Calculated properties

Formula	Symmetry	Case	Method	Remark	Result
amorphous InGaZnO_x (In/Ga/Zn molar ratio 1/3/6)	-	Zn atom (bonded to 4 O; 3.15 Å from the defect) at interstitial H (charge +1; as a hydroxyl; nearest metals Zn at 2.4 Å, Zn at 2.4 Å, Zn at 2.5 Å, In at 2.8 Å and Ga at 2.8 Å)	HSE06 on r2SCAN geometries	such values missed their lab check; a learned potential made the glass; includes a lasting rearrangement of the glass	quadrupole coupling C_Q of ⁶⁷Zn 8.9 MHz
the reaction Al(CH3)3* + RhCl(CO)2* → Al(CH3)3Cl* + Rh(CO)2* on Rh(100)	-	-	harmonic transition-state theory on rev-vdW-DF2	this method missed its lab check on barriers; DFT didn't follow the whole path	log10 of the forward rate constant in s⁻¹ (200 °C, per site at unit coverages) 4.8; log10 of the forward rate constant in s⁻¹ (300 °C, per site at unit coverages) 6.7; log10 of the forward rate constant in s⁻¹ (400 °C, per site at unit coverages) 8.1; log10 of the backward rate constant in s⁻¹ (300 °C, per site at unit coverages) 13.1
an O vacancy near the interface of ZrO2/SiO2 on Si(001)	-	0.1 Å into the amorphous ZrO2 from interface 3, the second interface of SiO2 with ZrO2, at a site bonded to 1 Si + 2 Zr	HISS	one site in one model; one charge is only metastable; the same calculation in HSE06 missed its lab check	transition level above valence band of Si (+1/0) -0.55 eV
WC (tungsten carbide)	#187	nitrogen trapped by the carbon vacancy, N coordinated by 6 W and 2 C	r2SCAN meta-GGA	-	Bader charge of N -1.47 e; Bader volume of N 9.1 Å³